| formula | space group | case | method | remark | result |
|---|---|---|---|---|---|
| In5AlAs4Sb2 | P1 | neutral aluminum on the arsenic site (site 2 of 4), 24-atom cell | r2SCAN | - | mean outward shift of the defect site's first shell of neighbours 0.014 Å; largest shift of a host atom 0.103 Å |
| V8Co | I4/mmm | neutral vanadium vacancy (next to 1 Co and 13 V), 27-atom cell | r2SCAN | doubtful: a label or description may not fit the structure that was computed | mean outward shift of the defect site's first shell of neighbours -0.033 Å |
| Y2ScNiCu2Al3 | Amm2 | neutral copper vacancy, 36-atom cell | r2SCAN | - | mean outward shift of the defect site's first shell of neighbours 0.013 Å; largest shift of a host atom 0.160 Å |
| Ga2Al5P5As2 | Cm | neutral As-on-Al antisite (site 2 of 5), 28-atom cell | PBEsol | - | mean outward shift of the defect site's first shell of neighbours 0.121 Å; largest shift of a host atom 0.132 Å |
| Mg2Cd2ZnTe5 | Cm | neutral Cd vacancy (site 2 of 2), 40-atom cell | r2SCAN | - | mean outward shift of the defect site's first shell of neighbours -0.205 Å; largest shift of a host atom 0.251 Å |
| Sn4Ge2STe5 | P3m1 | neutral tin vacancy (site 1 of 4), 36-atom cell | r2SCAN | - | mean outward shift of the defect site's first shell of neighbours 0.570 Å; largest shift of a host atom 0.573 Å |
| Na2ScTlCl6 | R3 | neutral scandium on the thallium site, 40-atom cell | r2SCAN | - | mean outward shift of the defect site's first shell of neighbours -0.482 Å; largest shift of a host atom 0.565 Å |
| ordered Hf0.5Zr0.25Ti0.25S2 | P3m1 | neutral hafnium vacancy (site 1 of 2), 36-atom cell | r2SCAN+D3(BJ) | - | mean outward shift of the defect site's first shell of neighbours -0.255 Å; largest shift of a host atom 0.907 Å |
| CaMn2Bi2 | P-3m1 | neutral manganese on the bismuth site, 30-atom cell | r2SCAN | - | mean outward shift of the defect site's first shell of neighbours -0.259 Å; largest shift of a host atom 0.287 Å |
| ordered Mg0.125Cd0.5Zn0.375S | Cm | neutral zinc on the cadmium site (site 3 of 4), 32-atom cell | HSE06 | - | mean outward shift of the defect site's first shell of neighbours -0.142 Å; largest shift of a host atom 0.171 Å |
| Cd3S2Se | Immm | neutral cadmium vacancy (site 2 of 2), 30-atom cell | r2SCAN | - | mean outward shift of the defect site's first shell of neighbours 0.130 Å; largest shift of a host atom 0.160 Å |
| Y2Pt4Al3Ge | P-4m2 | neutral platinum vacancy (site 1 of 3), 30-atom cell | r2SCAN | - | mean outward shift of the defect site's first shell of neighbours -0.187 Å; largest shift of a host atom 0.198 Å |